Calculated properties

r2SCAN+rVV10 predicts that ZnFe2O2F4 [C2/m, #12] has a density of 4.80 g/cm³, an energy above competing phases of 66 meV/atom and a cohesive energy of 4.54 eV/atom.
r2SCAN gives CuBS2 [P21/c, #14] a density of 3.90 g/cm³, an energy above competing phases of 140 meV/atom and a cohesive energy of 4.30 eV/atom.
PBE gives CsNaBi3F11 [P1] a density of 5.36 g/cm³, an energy above competing phases of 48 meV/atom and a cohesive energy of 3.87 eV/atom.
r2SCAN predicts that ZrCrP [P4/nmm, #129] has a density of 6.26 g/cm³, an energy above competing phases of 33 meV/atom, a cohesive energy of 5.19 eV/atom and a states at Fermi level of 0.37 per eV per atom.
r2SCAN+U predicts that NaMnPd2O6 [C2/m, #12] has a density of 4.82 g/cm³ and an energy above competing phases of 35 meV/atom.
r2SCAN+D4 gives As3PO2S4 [P21/m] a density of 3.05 g/cm³ and an energy above competing phases of 68 meV/atom.
r2SCAN gives U3Pt3Ga8 [Imm2, #44] a density of 11.90 g/cm³, an energy above competing phases of 25 meV/atom, a cohesive energy of 4.66 eV/atom and a states at Fermi level of 0.27 per eV per atom.
r2SCAN predicts that BaAg2GeS4 [I-42m, #121] has a density of 4.85 g/cm³, an energy above competing phases of -33 meV/atom and a cohesive energy of 3.85 eV/atom. In experiments on it, the density is 4.898 g/cm³ (tetragonal, calculated from X-ray cell).
r2SCAN predicts that LaNi6Si2 [Cmcm] has a density of 7.23 g/cm³, an energy above competing phases of 112 meV/atom, a cohesive energy of 5.00 eV/atom and a states at Fermi level of 0.73 per eV per atom.
r2SCAN predicts that NaFe(CN)3 [R3c, #161] (no spin) has a density of 2.40 g/cm³ and a cohesive energy of 5.43 eV/atom. Experimentally, NaFe(CN)3 (phase not stated) has a density of 2.22 g/cm³ (theoretical (crystallographic) density).
PBE predicts that rock-salt RbCl [Fm-3m] has a density of 2.67 g/cm³, an energy above competing phases of -1268 meV/atom and a cohesive energy of 3.09 eV/atom. When RbCl (Fm-3m) is measured, the density is 2.797 g/cm³ (cubic, single crystal, 300 K) and the cohesive energy is 3.17 eV per atom (NaCl structure).
r2SCAN+rVV10 predicts that In(TeO3)Cl [P21/c, #14] has a density of 5.51 g/cm³, an energy above competing phases of -24 meV/atom and a cohesive energy of 3.97 eV/atom.
r2SCAN predicts that Th3Ir2AgGa3 [P-62m] has a density of 12.14 g/cm³, an energy above competing phases of 22 meV/atom, a cohesive energy of 5.62 eV/atom and a states at Fermi level of 0.30 per eV per atom.
r2SCAN predicts that Ni2PtO4 [Cmmm, #65] has a density of 8.29 g/cm³, an energy above competing phases of 62 meV/atom and a cohesive energy of 4.66 eV/atom.
PBE gives CsCrCl4 [C2/c, #15] a density of 2.31 g/cm³, an energy above competing phases of 46 meV/atom and a cohesive energy of 3.24 eV/atom.
r2SCAN predicts that La8Co2Si5 [P1, #1] has a density of 5.63 g/cm³, an energy above competing phases of 94 meV/atom, a cohesive energy of 4.81 eV/atom and a states at Fermi level of 0.54 per eV per atom.
r2SCAN predicts that K2Hg2MnS4 [C2/c, #15] has a density of 4.76 g/cm³, an energy above competing phases of 16 meV/atom and a cohesive energy of 2.85 eV/atom.
r2SCAN predicts that Hf2Zr3N [P63/mmc, #194] has a density of 9.19 g/cm³, a cohesive energy of 6.40 eV/atom and a states at Fermi level of 0.88 per eV per atom.
r2SCAN predicts that LiPtH2 [P4/mmm] has a density of 9.63 g/cm³, an energy above competing phases of 19 meV/atom, a cohesive energy of 3.41 eV/atom and a states at Fermi level of 0.13 per eV per atom.
r2SCAN predicts that Cs2Sb4O7 [C2, #5] has a density of 4.33 g/cm³ and a cohesive energy of 3.87 eV/atom.
r2SCAN gives Ba2LaCu2TaO8 [P4/mmm, #123] a density of 7.41 g/cm³ and a cohesive energy of 5.97 eV/atom.
r2SCAN+rVV10 gives Rb2YBiS4 [R-3m] a density of 4.48 g/cm³, an energy above competing phases of 4 meV/atom and a cohesive energy of 4.16 eV/atom.
r2SCAN+rVV10 predicts that Cu2Mn3Te4 [P-42m, #111] has a density of 5.74 g/cm³, an energy above competing phases of 77 meV/atom and a cohesive energy of 3.50 eV/atom.
r2SCAN+rVV10 predicts that Li4SrBi2 [R-3m, #166] has a density of 5.22 g/cm³, an energy above competing phases of -4 meV/atom and a cohesive energy of 2.72 eV/atom.
r2SCAN predicts that Rb2NiS2 [Immm, #71] has a density of 3.92 g/cm³, an energy above competing phases of 19 meV/atom and a cohesive energy of 3.40 eV/atom.
r2SCAN+rVV10 gives Cs2CuAcCl6 [Fm-3m, #225] a density of 4.16 g/cm³ and a cohesive energy of 3.93 eV/atom.
PBE predicts that RbCuF4 [I4/mcm, #140] has a density of 3.30 g/cm³, an energy above competing phases of -68 meV/atom and a cohesive energy of 3.43 eV/atom.
PBE gives Sc2FeH2 [I4/mmm] a density of 4.17 g/cm³, an energy above competing phases of 152 meV/atom, a cohesive energy of 3.87 eV/atom and a states at Fermi level of 0.66 per eV per atom.
r2SCAN+rVV10 predicts that CsBiHg2Cl6 [Pc] has a density of 5.29 g/cm³, an energy above competing phases of 26 meV/atom and a cohesive energy of 2.54 eV/atom.
r2SCAN predicts that LaNiBi2 [P21/m, #11] has a density of 9.68 g/cm³, an energy above competing phases of 24 meV/atom, a cohesive energy of 3.92 eV/atom and a states at Fermi level of 0.65 per eV per atom.
r2SCAN gives U2CAs [R-3m] a density of 11.56 g/cm³, an energy above competing phases of 115 meV/atom, a cohesive energy of 5.97 eV/atom and a states at Fermi level of 0.47 per eV per atom.
r2SCAN+rVV10 gives LuAgOSe [R-3m, #166] a density of 8.87 g/cm³, an energy above competing phases of 113 meV/atom and a cohesive energy of 5.39 eV/atom.